Simulation summary

gas-phase reaction Rh(acac)(cod) → Rh(CH3)(cod) + CH3C(O)CHCO, acac: acetylacetonate, cod: 1,5-cyclooctadiene
functional: r2SCAN+rVV10//PBE0-D3(BJ)
remark: not checked against measurements
reaction enthalpy at 298 K: 308.1 kJ/mol